[r²SCAN] Y4SiSeS2 in P2/m: density of states within about 0.4 eV of the Fermi energy = 0.315 states/eV per atom
[PET-OMat-S (machine-learned potential)] Nb-Ir-Sn compound Nb6IrSn in Pm-3, No. 200, Zn_{Sn}, 1 out of 4: energy of substitution = 0.50 eV
[BEEF-vdW] Cs4IrRhBr10 in I4/mmm: magnetic moment = 0.06 μB per atom
[MGGAC] Ga5PSb4 in Imm2, No. 44: calculated smallest direct gap = 1.067 eV
[vdW-DF2] CuIrS2 (copper iridium sulfide) in P2/m, No. 10, (100) surface plane, thickness t = 17.7 Å (remark: doubtful: it includes the strain energy of another functional's geometry): surface formation energy = 0.85 J/m²
[r²SCAN] NaAgZnSnS4 in I-4, No. 82: volume per atom = 23.7 Å³ per atom
[r²SCAN] Mg5MnS6 (magnesium manganese sulfide) in C2/m, No. 12: max. atomic spin moment ms = 4.504 Bohr magnetons
[SCAN+rVV10] Nb-Pt-Pd compound NbPt2Pd6 in C2/m, No. 12, (001) surface plane, thickness t = 5.9 Å (remark: doubtful: it includes the strain energy of another functional's geometry): surface formation energy = 1.92 J/m²